A Ga atom (bonded to 4 O; 2.64 Å from the defect) at interstitial H (charge +1; as a hydroxyl; nearest metals Ga at 2.5 Å, Ga at 2.6 Å, In at 2.6 Å, Ga at 2.9 Å and Zn at 3.1 Å) in amorphous InGaZnO4 was studied in HSE06 on r2SCAN geometries (remark: such values missed their lab check; a learned potential made the glass), where its quadrupole coupling C_Q of ⁷¹Ga equals 19.7 MHz.